{"compound": "Y-Cu-Zn compound YCu₄Zn₂", "space_group": "I4/mmm", "system": "(101) surface plane, 11.6 Å thick film", "method": "HISS", "workfunction [eV]": 4.5}
{"compound": "Zr₂Si (zirconium silicide)", "space_group": "I4/mcm", "method": "MS-PBEl", "average DOS within approximately ±0.4 eV of the Fermi level [states/eV per atom]": 0.569}